DFT results

bare Ru(0001) surface, surface Ru atom (bonded to 9 Ru, and to 2 Si of the adsorbate; 0.1 Å above the adsorbate-free surface's top heavy atom) beside reacted Si2H6 (split into H2Si2 (on Ru) and 4 × H (on Ru)), surface coverage 0.99 nm⁻²; r2SCAN on r2SCAN+rVV10 geometries (remark: other products may be lower); ground-state Bader charge of Ru -0.46 e; atoms-in-molecules (AIM) charge on Ru with the core vacancy present and its charge counted -0.70 e